Simulation summary

EV93 predicts that Ba₂MoO₆Zn (Fm-3m) has an electron band mass of 1.60 m0.
HSE06+D3 gives I₂Sr (R-3m) a C33 of 8.86 GPa, a C44 of 2.55 GPa and a ν (Hill average) of 0.276.
DFT (r2SCAN) predicts that GeSi₂Sn₃ (C222₁) has a mean atomic volume of 28 Å³ per atom.
MACE-MPA-0 (machine-learned potential) gives CsLuCdS3 (Cmcm) a mean atomic volume of 29 Å³ per atom.